amorphous In-Zn oxide (In:Zn = 5:1), In atom (bonded to 5 O; 2.65 Å from the defect) at interstitial H (charge +1; as a hydroxyl; nearest metals Zn at 2.4 Å, In at 2.6 Å, In at 2.7 Å, In at 2.8 Å and Zn at 2.8 Å); HSE06 on r2SCAN geometries (remark: such values missed their lab check, which had only other elements; a learned potential made the glass); ¹¹⁵In C_Q: -157 MHz
amorphous In-Ga oxide (In:Ga = 2:1), In atom (bonded to 5 O at 2.05 to 2.41 Å), defect-free, quenched sample 5; r2SCAN (remark: such values missed their lab check, which had only other elements; a learned potential made the glass); ¹¹⁵In C_Q: 310 MHz; quadrupolar asymmetry: 0.24
non-crystalline In–Ga–Zn oxide with [In]:[Ga]:[Zn] = 3:2:1, In atom (bonded to 6 O; 2.57 Å from the defect) at interstitial H (charge +1; as a hydroxyl; nearest metals Zn at 2.4 Å, In at 2.6 Å, Zn at 2.8 Å, Ga at 3.2 Å and Ga at 3.4 Å); r2SCAN (remark: such values missed their lab check, which had only other elements; a learned potential made the glass); ¹¹⁵In C_Q: 120 MHz; quadrupolar asymmetry: 0.39
non-crystalline In–Ga–Zn oxide with [In]:[Ga]:[Zn] = 3:1:1, In atom (bonded to 6 O; to 5 O without the defect; 2.75 Å from the defect) at interstitial H (charge -1; as a hydroxyl; nearest metals Ga at 2.6 Å, Ga at 2.7 Å, In at 2.7 Å, In at 2.8 Å and In at 3.2 Å); r2SCAN (remark: such values missed their lab check, which had only other elements; a learned potential made the glass; metals trap two of the electrons, and in HSE06 such forms are almost never as stable as charge +1); ¹¹⁵In C_Q: -145 MHz; quadrupolar asymmetry: 0.43